Simulation summary

formula & space group & system & theory & remark & result \\
\hline
La5CS4 & I4/m & - & vdW-DF2 & - & DOS within ~0.2 eV of E$_{F}$ 0.478 states/eV per atom \\
Sr$_{6}$Sb$_{3}$O$_{2}$ & - & film, in (101) orientation,, about 15 Å thick (on the ordered crystal's own axes) & hybrid DFT (HSE06) & - & DOS within ~0.2 eV of E$_{F}$ 0.498 states/eV per atom \\
trigonal PdNiSn$_{2}$(10$\bar{1}$0) surface & P$\bar{3}$m1 & 13.9 Å film & DFT (r2SCAN) & - & DOS within ~0.2 eV of E$_{F}$ 0.494 states/eV per atom \\
hexagonal Au$_{2}$Ag$_{7}$ & P$\bar{6}$2m & - & r²SCAN-L & - & DOS within ~0.2 eV of E$_{F}$ 0.247 states/eV per atom \\
tetragonal Mg$_{5}$AgSn$_{4}$(110) surface & P4/mmm & 4.7 Å film & DFT (PBEsol) & doubtful & DOS within ~0.2 eV of E$_{F}$ 0.386 states/eV per atom \\
hexagonal Hf$_{4}$AuZnC$_{2}$ & P$\bar{6}$m2 & - & HSE12s & - & DOS within ~0.2 eV of E$_{F}$ 0.430 states/eV per atom \\
MgScNi & - & film, in (001) orientation,, about 8 Å thick (on the ordered crystal's own axes), with Zn for the outermost Mg & hybrid DFT (HSE06) & - & DOS within ~0.2 eV of E$_{F}$ 0.661 states/eV per atom \\
Mo2Se3Te & Pm & - & r²SCAN+rVV10 & - & DOS within ~0.2 eV of E$_{F}$ 0.169 states/eV per atom \\
hexagonal Hf$_{2}$TlC(10$\bar{1}$0) surface & P6$_{3}$/mmc & 14.3 Å film & DFT (PBEsol) & - & DOS within ~0.2 eV of E$_{F}$ 0.489 states/eV per atom \\
monoclinic TiV$_{2}$Se$_{6}$ & C2/m & nanosheet, 2 layers & HSE06+D3(BJ) & doubtful: the cells may be in different spin or electronic states, so their differences needn't come from the stated change & DOS within ~0.2 eV of E$_{F}$ 0.145 states/eV per atom; spin polarization near the Fermi level 29.05 %; largest local spin magnetic moment μ$_{spin}$ 1.681 μ_B \\
tetragonal Cu$_{8}$Se & I4/mmm & - & hybrid DFT (HSE06) & - & DOS within ~0.2 eV of E$_{F}$ 0.231 states/eV per atom \\
Ti6Al2C & - & (111) film, about 14 Å thick (on the ordered crystal's own axes) & SOGGA & - & DOS within ~0.2 eV of E$_{F}$ 1.264 states/eV per atom; spin polarization near the Fermi level 18.68 %; largest local spin magnetic moment μ$_{spin}$ 0.378 μ_B \\
orthorhombic Zr$_{2}$AuC(100) surface & Cmcm & 6.5 Å film & DFT (r2SCAN) & - & DOS within ~0.2 eV of E$_{F}$ 0.628 states/eV per atom \\
Hf2NbTe6 & C2/m & - & HSE06+D3(BJ) & - & DOS within ~0.2 eV of E$_{F}$ 0.386 states/eV per atom \\
BaPd2GeAs & I4/mmm & (100) surface, 4.4 Å film & hybrid DFT (HSE06) & - & DOS within ~0.2 eV of E$_{F}$ 0.663 states/eV per atom \\
trigonal Y$_{3}$Sb$_{2}$Se(11$\bar{2}$0) surface & P$\bar{3}$m1 & 6.4 Å film & DFT (r2SCAN) & - & DOS within ~0.2 eV of E$_{F}$ 0.451 states/eV per atom \\
tetragonal MgTiCuIn(110) surface & P4mm & 4.3 Å film & r²SCAN+rVV10 & - & DOS within ~0.2 eV of E$_{F}$ 0.858 states/eV per atom \\
CoPt3Ni2 & C2/m & - & hybrid DFT (HSE06) & - & DOS within ~0.2 eV of E$_{F}$ 0.243 states/eV per atom; spin polarization near the Fermi level -1.02 %; largest local spin magnetic moment μ$_{spin}$ 2.380 μ_B \\
tetragonal Mn$_{2}$Fe$_{2}$Co$_{3}$(101) surface & I4/mmm & 8.2 Å film & DFT (PBEsol) & doubtful & DOS within ~0.2 eV of E$_{F}$ 1.268 states/eV per atom; spin polarization near the Fermi level -28.59 %; largest local spin magnetic moment μ$_{spin}$ 3.441 μ_B \\
hexagonal ordered Hf$_{0.5}$Ti$_{0.5}$N & P6$_{3}$/mmc & - & DFT (PBEsol) & - & DOS within ~0.2 eV of E$_{F}$ 0.097 states/eV per atom; Hill-averaged shear modulus G$_{H}$ 187.2 GPa; aggregate Young's modulus Y (VRH) 457.3 GPa; elastic stiffness coefficient c$_{11}$ 523.6 GPa; elastic stiffness coefficient c$_{12}$ 140.2 GPa; elastic stiffness coefficient c$_{13}$ 145.7 GPa \\
tetragonal Ta$_{4}$IrCo(101) surface & P4/mcc & 5.9 Å film & DFT (LDA) & - & DOS within ~0.2 eV of E$_{F}$ 1.074 states/eV per atom \\
TiTaCu & P4/nmm & (100) surface, 9.5 Å film & hybrid DFT (HSE06) & - & DOS within ~0.2 eV of E$_{F}$ 0.672 states/eV per atom \\
rhombohedral LaYSeS(11$\bar{2}$0) surface & R3m & 4.0 Å film & DFT (LDA) & - & DOS within ~0.2 eV of E$_{F}$ 0.933 states/eV per atom \\
GdAu2Si2 & I4/mmm & - & BEEF-vdW & - & DOS within ~0.2 eV of E$_{F}$ 0.364 states/eV per atom; spin polarization near the Fermi level -30.26 %; largest local spin magnetic moment μ$_{spin}$ 6.713 μ_B \\
tetragonal RuNiCuAl$_{2}$(110) surface & I4mm & 8.4 Å film & AM05 & - & DOS within ~0.2 eV of E$_{F}$ 0.554 states/eV per atom \\
MgSc3Pd2 & P4/mmm & - & r²SCAN+D3(BJ)-ATM & - & DOS within ~0.2 eV of E$_{F}$ 0.697 states/eV per atom \\
orthorhombic Sc$_{6}$IrCo$_{5}$(010) surface & Cmmm & 13.1 Å film & r²SCAN+rVV10 & - & DOS within ~0.2 eV of E$_{F}$ 0.533 states/eV per atom; largest local spin magnetic moment μ$_{spin}$ 1.489 μ_B \\
tetragonal TaCo$_{4}$Al$_{5}$(101) surface & P4/mmm & 5.6 Å film & vdW-DF & - & DOS within ~0.2 eV of E$_{F}$ 0.806 states/eV per atom \\
tetragonal Lu$_{2}$Ni$_{2}$In(100) surface & P4/mbm & 7.2 Å film & hybrid DFT (HSE06) & doubtful & DOS within ~0.2 eV of E$_{F}$ 0.465 states/eV per atom \\
tetragonal Mg$_{2}$NbPd$_{3}$(101) surface & P4/mmm & 11.3 Å film & hybrid DFT (HSE06) & - & DOS within ~0.2 eV of E$_{F}$ 0.477 states/eV per atom \\
orthorhombic La$_{2}$Cu$_{2}$O$_{5}$(100) surface & Pbam & 8.1 Å film & hybrid DFT (HSE06) & - & DOS within ~0.2 eV of E$_{F}$ 0.300 states/eV per atom \\
In5Te2SeS2 & R-3m & (11-20) surface, 4.1 Å film & r²SCAN+SOC & doubtful & DOS within ~0.2 eV of E$_{F}$ 0.099 states/eV per atom \\